K3H2F in Immm, oxygen-for-fluorine substitution (OF), 1 of 5 replaced by r²SCAN → total spin magnetic moment of the cell 1 Bohr magnetons, highest spin moment of any atom 0.929 Bohr magnetons
Rb2CdNiF6 in Fm-3m, Fe substituting for Ni, 1 in 4 by DFT-LDA (remark: not the ground state) → total spin magnetic moment of the cell 10 Bohr magnetons, highest spin moment of any atom 3.803 Bohr magnetons
MgCd4S5 in Cm, phosphorus-for-sulfur substitution (PS) (site 2 of 5), 1 of 15 replaced by LAK (remark: doubtful) → total spin magnetic moment of the cell 1 Bohr magnetons
InAl3B2P6 in P3m1, silicon-for-aluminum substitution (SiAl) (site 1 of 3), 1 of 9 replaced by HSE (remark: doubtful) → total spin magnetic moment of the cell 0.500 Bohr magnetons, highest spin moment of any atom 0.017 Bohr magnetons
GdMnGe2O7 in Cmme, neutral gadolinium on the manganese site (GdMn), supercell size: 44 atoms by EV93 → total spin magnetic moment of the cell 47 Bohr magnetons, highest spin moment of any atom 6.765 Bohr magnetons
SnGeSi10 in Pmm2, phosphorus-for-silicon substitution (PSi) (site 8 of 10), 1 of 20 replaced by HSE (remark: doubtful) → total spin magnetic moment of the cell 0.250 Bohr magnetons, highest spin moment of any atom 0.005 Bohr magnetons
PbVAsO6 in P312, neutral oxygen vacancy defect (Va_{O}), supercell size: 27 atoms by r2SCAN+rVV10 → total spin magnetic moment of the cell 2 Bohr magnetons, highest spin moment of any atom 0.791 Bohr magnetons
TiSiC2 in P-4m2, phosphorus-for-carbon substitution (PC), 6.25% P doping by GGA-PBEsol (remark: doubtful) → total spin magnetic moment of the cell 0.459 Bohr magnetons, highest spin moment of any atom 0.039 Bohr magnetons
SbTeCl in P3m1, neutral Te-on-Cl antisite, 27-atom cell by TM (remark: doubtful: the moment doesn't fit the electron count, so bands are partly filled on this k-mesh) → total spin magnetic moment of the cell 0.764 Bohr magnetons, highest spin moment of any atom 0.168 Bohr magnetons
Ba3Ga3Si2NbO14 in P321, Sb substituting for Si, 1 in 4 by mBEEF → total spin magnetic moment of the cell 0.999 Bohr magnetons, highest spin moment of any atom 0.253 Bohr magnetons
paraelectric alpha-K2ZnBr4, copper-for-zinc substitution (CuZn), 12.5% Cu doping by vdW-DF2 → total spin magnetic moment of the cell 1.017 Bohr magnetons, highest spin moment of any atom 0.420 Bohr magnetons
Fr2NiO2 in I4/mmm, chlorine-for-oxygen substitution (ClO), 1 of 10 replaced by GGA-PBEsol → total spin magnetic moment of the cell 9 Bohr magnetons, highest spin moment of any atom 1.187 Bohr magnetons
Ga3AlP3As in Pmm2, neutral gallium vacancy defect (VGa) (site 3 of 3), supercell size: 32 atoms by PBEsol+SOC (remark: doubtful) → total spin magnetic moment of the cell 1.074 Bohr magnetons
MgCrGaS4 in Imma, bromine-for-sulfur substitution (BrS) (next to 1 Cr, 2 Ga and 1 Mg), 1 of 16 replaced by GGA-PBEsol (remark: doubtful) → total spin magnetic moment of the cell 11.08 Bohr magnetons
Sn2HfF8, gallium-for-tin substitution (GaSn) in a sheet, 1 of 8 replaced by GGA-PBEsol → total spin magnetic moment of the cell 1 Bohr magnetons, highest spin moment of any atom 0.224 Bohr magnetons
Ba2Cu2SSe2 in C2/m, nickel-for-copper substitution (NiCu), 1 of 8 replaced by r²SCAN → total spin magnetic moment of the cell 1 Bohr magnetons, highest spin moment of any atom 0.883 Bohr magnetons
CdZn2O3 in P2_1, neutral zinc vacancy defect (VZn) (site 1 of 2), supercell size: 24 atoms by GGA-PBEsol (remark: doubtful: the moment doesn't fit the electron count, so bands are partly filled on this k-mesh) → total spin magnetic moment of the cell 1.841 Bohr magnetons, highest spin moment of any atom 0.295 Bohr magnetons
BaHfS3 in Cmmm, bismuth-for-hafnium substitution (BiHf), 1 of 6 replaced by DFT-LDA (remark: doubtful: the moment doesn't fit the electron count, so bands are partly filled on this k-mesh) → total spin magnetic moment of the cell 0.710 Bohr magnetons, highest spin moment of any atom 0.072 Bohr magnetons
InAl3P3Sb in R3m, neutral Al vacancy (next to 1 P and 3 Sb), 32-atom cell by HSE (remark: doubtful) → total spin magnetic moment of the cell 0.500 Bohr magnetons, highest spin moment of any atom 0.168 Bohr magnetons
SrMnAsO6 in P312, neutral O vacancy, 27-atom cell by HISS → total spin magnetic moment of the cell 8 Bohr magnetons, highest spin moment of any atom 2.756 Bohr magnetons
CuAl2O4 in Fd-3m, P substituting for O, 1 in 16 by HSEsol → total spin magnetic moment of the cell 1 Bohr magnetons, highest spin moment of any atom 0.739 Bohr magnetons
ZrSiO4 in I4_1/amd, rhodium-for-zirconium substitution (RhZr), 1 of 6 replaced by optB88-vdW (remark: doubtful: the moment doesn't fit the electron count, so bands are partly filled on this k-mesh) → total spin magnetic moment of the cell 3.222 Bohr magnetons, highest spin moment of any atom 1.953 Bohr magnetons
Fe3GaSn2 in P6/mmm, neutral iron vacancy defect (VFe), supercell size: 36 atoms by r2SCAN+rVV10 → total spin magnetic moment of the cell 2.073 Bohr magnetons, highest spin moment of any atom 2.553 Bohr magnetons
Cs3PdH5 in P4/mbm, neutral cesium vacancy defect (VCs) (10-fold site), supercell size: 36 atoms by DFT-LDA (remark: doubtful: the moment doesn't fit the electron count, so bands are partly filled on this k-mesh) → total spin magnetic moment of the cell 0.853 Bohr magnetons, highest spin moment of any atom 0.084 Bohr magnetons
tetragonal scheelite BiVO4, silver-for-vanadium substitution (Ag_{V}), 1 of 4 replaced by DFT-LDA → total spin magnetic moment of the cell 0.000 Bohr magnetons, highest spin moment of any atom 0.000 Bohr magnetons
FeGaAl in I4mm, neutral iron on the gallium site (FeGa), supercell size: 27 atoms by AM05 (remark: doubtful: the moment doesn't fit the electron count, so bands are partly filled on this k-mesh) → total spin magnetic moment of the cell 5.225 Bohr magnetons, highest spin moment of any atom 2.707 Bohr magnetons
HP2-SiS2 in P2_1/c, bismuth-for-silicon substitution (BiSi) (site 1 of 3), 1 of 12 replaced by optB88-vdW (remark: doubtful) → total spin magnetic moment of the cell 0.334 Bohr magnetons, highest spin moment of any atom 0.072 Bohr magnetons
InSiTe3, gallium-for-silicon substitution (GaSi) in a sheet, 1 of 6 replaced by GGA-PBEsol (remark: doubtful) → total spin magnetic moment of the cell 0.437 Bohr magnetons, highest spin moment of any atom 0.025 Bohr magnetons
Sr2RuRhO6 in R-3, neutral oxygen vacancy defect (VO), supercell size: 30 atoms by r²SCAN → total spin magnetic moment of the cell 8.998 Bohr magnetons, highest spin moment of any atom 1.843 Bohr magnetons
LuCu2O4 in I41/a, neutral Cu-on-Lu antisite, 28-atom cell by r²SCAN → total spin magnetic moment of the cell 1.969 Bohr magnetons, highest spin moment of any atom 0.599 Bohr magnetons
CdZnI4 in P-4m2, tellurium-for-iodine substitution (TeI) (next to 2 Cd), 1 of 16 replaced by r2SCAN+rVV10 → total spin magnetic moment of the cell 1 Bohr magnetons, highest spin moment of any atom 0.523 Bohr magnetons
cubic SrTiO3, iridium-for-titanium substitution (IrTi), 1 of 8 replaced by WC → total spin magnetic moment of the cell 1 Bohr magnetons, highest spin moment of any atom 0.425 Bohr magnetons